Computed values

ThCrB4 (Pbam); r2SCAN; imaginary dielectric function ε2 (interband only) at 3 eV 13; imaginary dielectric function ε2 (interband only) at 5 eV 11
D03 NiFe3; r2SCAN; imaginary dielectric function ε2 (interband only) at 0.5 eV 7.9; imaginary dielectric function ε2 (interband only) at 0.75 eV 23; imaginary dielectric function ε2 (interband only) at 1 eV 32; imaginary dielectric function ε2 (interband only) at 1.25 eV 35; imaginary dielectric function ε2 (interband only) at 1.5 eV 28; imaginary dielectric function ε2 (interband only) at 2 eV 21
tetragonal Zn5CuPt2 (I4/mmm); r2SCAN; imaginary dielectric function ε2 (interband only) at 3 eV 7.2; imaginary dielectric function ε2 (interband only) at 5 eV 7.7
tetragonal pentacopper silicide (P4/mmm); r2SCAN; imaginary dielectric function ε2 (interband only) at 3 eV 9.7; imaginary dielectric function ε2 (interband only) at 5 eV 7.7
orthorhombic Nb3ZrB4 (Pmm2); r2SCAN; imaginary dielectric function ε2 (interband only) at 0.5 eV 33; imaginary dielectric function ε2 (interband only) at 0.75 eV 31; imaginary dielectric function ε2 (interband only) at 1 eV 33; imaginary dielectric function ε2 (interband only) at 1.25 eV 33; imaginary dielectric function ε2 (interband only) at 1.5 eV 28; imaginary dielectric function ε2 (interband only) at 2 eV 18
orthorhombic Ga6Hf5 (Cmmm); r2SCAN; imaginary dielectric function ε2 (interband only) at 0.5 eV 41; imaginary dielectric function ε2 (interband only) at 0.75 eV 34; imaginary dielectric function ε2 (interband only) at 1 eV 22; imaginary dielectric function ε2 (interband only) at 1.25 eV 22; imaginary dielectric function ε2 (interband only) at 1.5 eV 20; imaginary dielectric function ε2 (interband only) at 2 eV 16
Ba2AgAu4In3 (P-4m2); r2SCAN; imaginary dielectric function ε2 (interband only) at 0.5 eV 57; imaginary dielectric function ε2 (interband only) at 0.75 eV 38; imaginary dielectric function ε2 (interband only) at 1 eV 33; imaginary dielectric function ε2 (interband only) at 1.25 eV 27; imaginary dielectric function ε2 (interband only) at 1.5 eV 23; imaginary dielectric function ε2 (interband only) at 2 eV 14
ZrPt3Zn2 (P-3m1); r2SCAN; imaginary dielectric function ε2 (interband only) at 3 eV 13; imaginary dielectric function ε2 (interband only) at 5 eV 8.8
hexagonal Ni6CaP4 (P-6m2); r2SCAN; imaginary dielectric function ε2 (interband only) at 0.5 eV 89; imaginary dielectric function ε2 (interband only) at 0.75 eV 48; imaginary dielectric function ε2 (interband only) at 1 eV 34; imaginary dielectric function ε2 (interband only) at 1.25 eV 22; imaginary dielectric function ε2 (interband only) at 1.5 eV 17; imaginary dielectric function ε2 (interband only) at 2 eV 13
hexagonal CoFe3Mo2 (P6_3/mmc); r2SCAN; imaginary dielectric function ε2 (interband only) at 3 eV 22; imaginary dielectric function ε2 (interband only) at 5 eV 9.3
tetragonal AgCu4Mg5 (P4/mmm); r2SCAN; imaginary dielectric function ε2 (interband only) at 0.5 eV 22; imaginary dielectric function ε2 (interband only) at 0.75 eV 24; imaginary dielectric function ε2 (interband only) at 1 eV 14; imaginary dielectric function ε2 (interband only) at 1.25 eV 12; imaginary dielectric function ε2 (interband only) at 1.5 eV 15; imaginary dielectric function ε2 (interband only) at 2 eV 22
hexagonal GaPtMn (P-62m); r2SCAN; imaginary dielectric function ε2 (interband only) at 0.5 eV 68; imaginary dielectric function ε2 (interband only) at 0.75 eV 64; imaginary dielectric function ε2 (interband only) at 1 eV 30; imaginary dielectric function ε2 (interband only) at 1.25 eV 18; imaginary dielectric function ε2 (interband only) at 1.5 eV 15; imaginary dielectric function ε2 (interband only) at 2 eV 16
trigonal Ga2Ni2Mn (P-3m1); r2SCAN; imaginary dielectric function ε2 (interband only) at 0.5 eV 43; imaginary dielectric function ε2 (interband only) at 0.75 eV 30; imaginary dielectric function ε2 (interband only) at 1 eV 22; imaginary dielectric function ε2 (interband only) at 1.25 eV 15; imaginary dielectric function ε2 (interband only) at 1.5 eV 15; imaginary dielectric function ε2 (interband only) at 2 eV 14
monoclinic In2Pd4Y3 (C2/m); r2SCAN; imaginary dielectric function ε2 (interband only) at 3 eV 7.7; imaginary dielectric function ε2 (interband only) at 5 eV 8.0
orthorhombic Pt2TiHf3N (Immm); r2SCAN; imaginary dielectric function ε2 (interband only) at 3 eV 11; imaginary dielectric function ε2 (interband only) at 5 eV 13
trigonal Zn3CuPd2 (P-3m1); r2SCAN; imaginary dielectric function ε2 (interband only) at 3 eV 5.5; imaginary dielectric function ε2 (interband only) at 5 eV 6.4
orthorhombic Pd2MgLa (Pmmn); r2SCAN; imaginary dielectric function ε2 (interband only) at 0.5 eV 42; imaginary dielectric function ε2 (interband only) at 0.75 eV 39; imaginary dielectric function ε2 (interband only) at 1 eV 37; imaginary dielectric function ε2 (interband only) at 1.25 eV 30; imaginary dielectric function ε2 (interband only) at 1.5 eV 24; imaginary dielectric function ε2 (interband only) at 2 eV 12
tetragonal InRu3Hf2 (P4/mmm); r2SCAN; imaginary dielectric function ε2 (interband only) at 0.5 eV 20; imaginary dielectric function ε2 (interband only) at 0.75 eV 7.3; imaginary dielectric function ε2 (interband only) at 1 eV 6.6; imaginary dielectric function ε2 (interband only) at 1.25 eV 12; imaginary dielectric function ε2 (interband only) at 1.5 eV 16; imaginary dielectric function ε2 (interband only) at 2 eV 16
Mg5Rh4Ir (P4/mmm); r2SCAN; imaginary dielectric function ε2 (interband only) at 0.5 eV 38; imaginary dielectric function ε2 (interband only) at 0.75 eV 19; imaginary dielectric function ε2 (interband only) at 1 eV 9.6; imaginary dielectric function ε2 (interband only) at 1.25 eV 7.2; imaginary dielectric function ε2 (interband only) at 1.5 eV 7.8; imaginary dielectric function ε2 (interband only) at 2 eV 8.5
tetragonal GaTa4Ge (P4/mcc); r2SCAN; imaginary dielectric function ε2 (interband only) at 0.5 eV 45; imaginary dielectric function ε2 (interband only) at 0.75 eV 33; imaginary dielectric function ε2 (interband only) at 1 eV 24; imaginary dielectric function ε2 (interband only) at 1.25 eV 23; imaginary dielectric function ε2 (interband only) at 1.5 eV 23; imaginary dielectric function ε2 (interband only) at 2 eV 22
orthorhombic InNi4Sb (Cmcm); r2SCAN; imaginary dielectric function ε2 (interband only) at 0.5 eV 59; imaginary dielectric function ε2 (interband only) at 0.75 eV 63; imaginary dielectric function ε2 (interband only) at 1 eV 64; imaginary dielectric function ε2 (interband only) at 1.25 eV 40; imaginary dielectric function ε2 (interband only) at 1.5 eV 33; imaginary dielectric function ε2 (interband only) at 2 eV 18
tetragonal AgPd5Si (P4/mmm); r2SCAN; imaginary dielectric function ε2 (interband only) at 0.5 eV 39; imaginary dielectric function ε2 (interband only) at 0.75 eV 42; imaginary dielectric function ε2 (interband only) at 1 eV 33; imaginary dielectric function ε2 (interband only) at 1.25 eV 26; imaginary dielectric function ε2 (interband only) at 1.5 eV 24; imaginary dielectric function ε2 (interband only) at 2 eV 17
orthorhombic ZnSrAs2 (Pnma); r2SCAN; imaginary dielectric function ε2 (interband only) at 3 eV 11; imaginary dielectric function ε2 (interband only) at 5 eV 14
orthorhombic Zr2SrN3 (Immm); r2SCAN; imaginary dielectric function ε2 (interband only) at 0.5 eV 4.2; imaginary dielectric function ε2 (interband only) at 0.75 eV 6.1; imaginary dielectric function ε2 (interband only) at 1 eV 6.1; imaginary dielectric function ε2 (interband only) at 1.25 eV 6.5; imaginary dielectric function ε2 (interband only) at 1.5 eV 7.2; imaginary dielectric function ε2 (interband only) at 2 eV 3.5
metallic silver; r2SCAN; imaginary dielectric function ε2 (interband only) at 0.5 eV 0.00; imaginary dielectric function ε2 (interband only) at 0.75 eV 0.00; imaginary dielectric function ε2 (interband only) at 1 eV 0.00; imaginary dielectric function ε2 (interband only) at 1.25 eV 0.00; imaginary dielectric function ε2 (interband only) at 1.5 eV 0.00; imaginary dielectric function ε2 (interband only) at 2 eV 0.00
BaYbCdP2 (Cmc21); r2SCAN+rVV10; imaginary dielectric function ε2 (interband only) at 0.5 eV 11; imaginary dielectric function ε2 (interband only) at 0.75 eV 8.5; imaginary dielectric function ε2 (interband only) at 1 eV 5.0; imaginary dielectric function ε2 (interband only) at 1.25 eV 4.0; imaginary dielectric function ε2 (interband only) at 1.5 eV 2.6; imaginary dielectric function ε2 (interband only) at 2 eV 3.3
monoclinic BiY6As2Te3 (C2/m); r2SCAN+rVV10; imaginary dielectric function ε2 (interband only) at 3 eV 7.6; imaginary dielectric function ε2 (interband only) at 5 eV 10
rhombohedral La8Sb3Te4S (R-3m); r2SCAN+rVV10; imaginary dielectric function ε2 (interband only) at 3 eV 7.3; imaginary dielectric function ε2 (interband only) at 5 eV 8.3
tetragonal IrY3S2 (I4/mmm); r2SCAN; imaginary dielectric function ε2 (interband only) at 0.5 eV 30; imaginary dielectric function ε2 (interband only) at 0.75 eV 14; imaginary dielectric function ε2 (interband only) at 1 eV 7.7; imaginary dielectric function ε2 (interband only) at 1.25 eV 4.1; imaginary dielectric function ε2 (interband only) at 1.5 eV 2.4; imaginary dielectric function ε2 (interband only) at 2 eV 5.5
orthorhombic Y5Si2Bi2 (Cmce); r2SCAN+rVV10; imaginary dielectric function ε2 (interband only) at 3 eV 10; imaginary dielectric function ε2 (interband only) at 5 eV 9.7
monoclinic TiHf5C6 (C2/m); r2SCAN; imaginary dielectric function ε2 (interband only) at 3 eV 11; imaginary dielectric function ε2 (interband only) at 5 eV 8.4
rhombohedral GaMg2As (R-3m); r2SCAN; imaginary dielectric function ε2 (interband only) at 0.5 eV 0.48; imaginary dielectric function ε2 (interband only) at 0.75 eV 0.69; imaginary dielectric function ε2 (interband only) at 1 eV 3.6; imaginary dielectric function ε2 (interband only) at 1.25 eV 6.9; imaginary dielectric function ε2 (interband only) at 1.5 eV 12; imaginary dielectric function ε2 (interband only) at 2 eV 7.4